Calculated properties

Formula & Space group & Case & Method & Remark & Result \\
\hline
Ta(NtBu)(NMe2)3 adsorbed on α-cristobalite SiO2(101) with 4.9 single silanols per nm² & - & coverage 0.61 per nm², intact & r²SCAN+rVV10 & at best metastable, as a reacted form is lower in r2SCAN+rVV10 & distortion energy of the surface on adsorption 0.27 eV; adsorbate contribution to the deformation energy 0.10 eV; interaction energy (E$_{int}$) of the distorted fragments, adsorbate and surface -1.54 eV; ΔE$_c$,nl on adsorption (nonlocal dispersion term) -0.58 eV \\
amorphous Al2O3 with 7.2 OH per nm² & - & reaction O-H* + Ru(EtCp)(NC4H4) → O-Ru(NC4H4)* + EtCpH (Ru(EtCp)(NC4H4) = (ethylcyclopentadienyl)(pyrrolyl)ruthenium), 1.11 nm² cell, gas at 10 Pa & transition-state theory on ωB97M-V//r²SCAN+rVV10 & r2SCAN+rVV10 missed its lab check on sticking probabilities; a lower path may exist; an upper limit; one patch of a glass that a learned potential made; the slab has a lower form; with estimated vibrations & log10 of the net rate per site in s⁻¹ at 150 °C, ignoring competing reactions -23.6; log10 of the net rate per site in s⁻¹ at 250 °C, ignoring competing reactions -15.8; log10 of the net rate per site in s⁻¹ at 350 °C, ignoring competing reactions -10.5; log10 of the net rate per site in s⁻¹ at 450 °C, ignoring competing reactions -8.0 \\
the gas-phase reaction AlHMe2 → AlHMe + Me & - & - & ωB97M-V//PBE0-D3(BJ) & not checked against measurements & BDE_298 355.6 kJ mol⁻¹; G(products) − G(reactants) at 298 K and 1 bar 311 kJ mol⁻¹; G(products) − G(reactants) at 500 K and 1 bar 279 kJ mol⁻¹; G(products) − G(reactants) at 700 K and 1 bar 248 kJ mol⁻¹ \\
(Mg, Ta)-codoped w-AlN with Mg on 8.33% and Ta on 4.17% of cation sites & - & stress-free, one quasi-random Al42Mg4Ta2N48 cell, lowest unconstrained path found for polarization reversal in 48 formula units & GGA-PBEsol & not checked against measurements & ferroelectric switching energy barrier 80.8 meV per formula unit \\
the reaction SiH3Br* → SiH2Br* + H* on Si-terminated Mo3Si(110) & - & - & r²SCAN+rVV10//rev-vdW-DF2 & the same calculation in rev-vdW-DF2 missed its lab check; it probably has a faster way to split; the top lies below the separated reactants or products & activation barrier relative to the adsorbed reactant 0.19 eV; E$_{TS}$ relative to the gas-phase reactant -1.55 eV \\
NiSi & Pnma, orthorhombic & solute Ga atoms, rich limits set by the pure elements or spontaneous vacancies, ignoring other compounds & PBEsol on r²SCAN geometries & the same calculation in r2SCAN missed its lab check; this route is in doubt & activation energy for Si-vacancy-mediated diffusion at equilibrium under Ni-rich conditions, referenced to the most stable site 2.56 eV; equilibrium E$_a$ for Si-vacancy-assisted diffusion from the ground-state site, Si-rich 3.74 eV \\
amorphous indium gallium zinc oxide with an atomic ratio of In:Ga:Zn = 1:1:2 & - & In atom (bonded to 6 O; 3.88 Å from the defect) at interstitial H (charge -1; as a hydroxyl; nearest metals Zn at 2.3 Å, Zn at 2.5 Å, Zn at 2.6 Å, In at 2.9 Å and Zn at 2.9 Å) & r²SCAN & not checked against measurements; a learned potential made the glass; it may ionize in a larger cell; metals trap two of the electrons, and in HSE06 such forms are almost never as stable as charge +1; includes a lasting rearrangement of the glass; without the cell's charged background, about 0.2 eV higher per unit of positive charge; with the core hole its sign may differ & initial-state In 1s core-level binding energy shift relative to the In average in the defect-free film 0.03 eV; In 1s binding energy shift in the initial-state approximation, relative to the same atom without the defect 0.21 eV \\
pristine W(110) & - & ordered monolayer of the alcohol C18H38O (R-OH → RO* + ½ H2, R = octadecyl), 4.72 molecules per nm², 1 per cell & rev-vdW-DF2 & not checked against measurements & reaction energy per molecule relative to the uncoated surface and gas-phase molecules (negative = favorable) -2.97 eV; SAM formation energy per area vs the unfunctionalized surface and gas-phase precursor (favorable when negative) -14.0 eV/nm²; WF of the uncoated surface 5.06 eV \\
gas-phase reaction MoO2Br2 + C6H5OH → MoO2(OC6H5)Br + HBr & - & second reactant: a molecular model of a phenolic hydroxyl; surface modeled: an oxidised carbon mask, or a resist & PW6B95-D3(BJ)//ωB97X-D3(BJ) & not checked against measurements & ΔH‡(298 K) relative to separated reactants on the singlet surface 49.8 kJ mol⁻¹ \\
ferroelectric LiNbO$_3$ & R3c, rhombohedral & C$_{O}$ & DD-RSH-CAM & - & (4+/2−) defect level above the top of the valence band 4.36 eV; (4+/2−) defect level below the bottom of the conduction band 1.93 eV \\
Si dangling bond (backed by two N and one O) with Sb in place of the Si near the interface of SiO2 on Si3N4 & - & 0.7 Å into the amorphous Si3N4 from interface 2 & HISS & one site in one model; shallow levels aren't counted & stable charge state q at E$_F$ = E$_V$ (amorphous Si$_3$N$_4$) 0.00 e; stable charge state at the CBM of amorphous Si$_3$N$_4$ -2 e \\
SiO$_2$-capped IrAl(110) in the CsCl structure, thin cap generated by melt-quench & - & layer of 38 atoms per nm², mean of 2 samples, 101 Å² surface cell & r²SCAN & not checked against measurements; a learned potential made the layer; a wider cell would probably scatter more & share of surface-reflected electrons that conserve k∥ 0.79; interband reflection probability of electrons 0.12 \\
single Cu adatom on the Ta(110) surface alloy with 25 at.% Ga in the outermost layer & - & - & GGA-PBEsol & not checked against measurements; the added element's arrangement is assumed & lowest hopping diffusion barrier 0.517 eV; surface exchange barrier 0.728 eV \\
wurtzite InN & - & Fe$_{In}$, with the pure elements as reservoirs & HSE06 & an unsure finite-size correction; a hybrid suits this metal reservoir poorly; not checked against measurements & E$_{form}$ (E$_F$ at midgap) 0.00 eV; stable charge state q at midgap E$_F$ 0.00 e; formation energy at the VBM for charge state 0 0.00 eV \\
4H-SiC(0001), with one H on each top Si atom & - & reaction Si-H* + HfCl4 → Si-Cl* + HfHCl3, 0.98 nm² cell & rev-vdW-DF2//r²SCAN+rVV10 & not checked against measurements; on the hexagonally stacked one of this polytype's two terraces; other bonds change too & adsorbed-product state energy with respect to the isolated reactants 0.90 eV; net reaction energy with reactants and products at infinite separation 1.02 eV; desorption energy E$_{des}$ of the gas-phase product 0.12 eV \\
Sb-doped 3C-SiC (F-43m, 7.6×10²⁰ cm⁻³, 1.56% of C sites substituted) & - & periodic array of neutral dopants, at the undoped r2SCAN lattice & r²SCAN & not checked against measurements & average relative change in lattice parameter for an unconstrained cell 0.565 %; dopant-induced linear strain normalized to dopant density 7.48 Å³; calculated lattice-strain contribution to the doping-induced band gap change 0.011 eV \\